First-principles data

ωB97X-D3(BJ) run on product complex of the gas-phase silylation Al(CH3CH(CH3)O)(CH3)2 + Si2H6 → Al(SiH3)(CH3)2 + SiH3OCH(CH3)2, spin multiplicity 1 finished: entropy at 298 K and 1 bar relative to the separated reactants = -175.2 J/(mol K), total Hirshfeld charge on the first reactant's atoms = 0.01 e
ωB97X-D3(BJ) run on reactant complex of the gas-phase ligand exchange CoCp2 + AlCl3 → CoCpCl + AlCpCl2, total electron spin 1/2 finished: entropy at 298 K and 1 bar relative to the separated reactants = -168.4 J/(mol K), total Hirshfeld charge on the first reactant's atoms = 0.38 e, net spin population on the first reactant's atoms = 0.96
ωB97X-D3(BJ) run on association complex formed by RhCl(CO)2 and Al(C2H5)3 in the gas phase before they exchange ligands to yield Rh(C2H5)(CO)2 and Al(C2H5)2Cl, spin multiplicity 1 finished: entropy at 298 K and 1 bar relative to the separated reactants = -201.2 J/(mol K), Rh-Al distance (additional bond between the two reactants) = 2.39 Å, Rh-Al Mayer bond order (additional bond between the two reactants) = 0.57, total Hirshfeld charge on the first reactant's atoms = 0.00 e
ωB97X-D3(BJ) run on association complex formed by ZnCl2 and Al(C2H5)3 in the gas phase before they exchange ligands to yield Zn(C2H5)Cl and Al(C2H5)2Cl, spin multiplicity 1 finished: entropy at 298 K and 1 bar relative to the separated reactants = -169.3 J/(mol K), Zn-C distance (shorter additional bond between the two reactants) = 2.58 Å, Zn-C Mayer bond order (shorter additional bond between the two reactants) = 0.18, Zn-C distance (longer additional bond between the two reactants) = 2.59 Å, Zn-C Mayer bond order (longer additional bond between the two reactants) = 0.18, total Hirshfeld charge on the first reactant's atoms = 0.09 e
ωB97X-D3(BJ) run on association complex formed by RuF5 and Si2H6 in the gas phase before they exchange ligands to yield RuHF4 and SiH3SiH2F, total spin 3/2 finished: entropy at 298 K and 1 bar relative to the separated reactants = -151.6 J/(mol K), Ru-Si distance (additional bond between the two reactants) = 3.03 Å, Ru-Si Mayer bond order (additional bond between the two reactants) = 0.23, total Hirshfeld charge on the first reactant's atoms = -0.19 e, net spin population on the first reactant's atoms = 3.01
ωB97X-D3(BJ) run on product complex of the gas-phase protolysis Cu(acac)2 + HCl → Cu(acac)Cl + Hacac, doublet; Hacac: acetylacetone (enol), acac: acetylacetonate finished: entropy at 298 K and 1 bar relative to the separated reactants = -123.0 J/(mol K), total Hirshfeld charge on the first reactant's atoms = 0.29 e, net spin population on the first reactant's atoms = 0.90
ωB97X-D3(BJ) run on reactant complex of the gas-phase ligand exchange Cu(iPr-amd) + AlH(CH3)2 → CuH + Al(iPr-amd)(CH3)2, singlet; iPr-amd: N,N'-diisopropylacetamidinate finished: entropy at 298 K and 1 bar relative to the separated reactants = -210.6 J/(mol K), Cu-Al distance (additional bond between the two reactants) = 2.38 Å, Cu-Al Mayer bond order (additional bond between the two reactants) = 0.29, Cu-C distance (additional bond between the two reactants) = 1.96 Å, Cu-C Mayer bond order (additional bond between the two reactants) = 0.74, total Hirshfeld charge on the first reactant's atoms = 0.28 e
ωB97X-D3(BJ) run on exit-channel complex of the gas-phase RhF6 + CH3 → RhF5 + CH3F abstraction, total spin 1 finished: entropy at 298 K and 1 bar relative to the separated reactants = -110.9 J/(mol K), total Hirshfeld charge on the first reactant's atoms = -0.27 e, net spin population on the first reactant's atoms = 2.00